Calculated properties

formula	space group	system	theory	zero-frequency IPA refractive index n(0)	zero-frequency birefringence at the independent-particle level	measured
MnNiO6Sc2	P21/c	gap: G0W0, wavelength: 413, thickness: 200	r2SCAN+U with independent particles and G0W0's gap, at long wavelengths	2.39	0.079	-
Sn4GeTe4Se	R3m	gap: own, wavelength: 589, thickness: 500	r2SCAN with independent particles and r2SCANh's gap, at long wavelengths	5.20	0.235	-
MgP2	Pna21	gap: HSE06, wavelength: 589, thickness: 500	r2SCAN with independent particles and HSE06's gap, at long wavelengths	2.61	0.186	-
β-GaLiO2	-	gap: G0W0, wavelength: 589, thickness: 500	r2SCAN with independent particles and G0W0's gap, at long wavelengths	1.67	0.010	refractive index = 1.7768 (single crystal, at 500 nm, middle principal value)
smirnite (Bi2O5Te)	-	gap: HSE06, wavelength: 633, thickness: 500	r2SCAN with independent particles and HSE06's gap, at long wavelengths	2.187	0.051	refractive index = 2.46 (smirnite, at 589 nm, greatest principal value)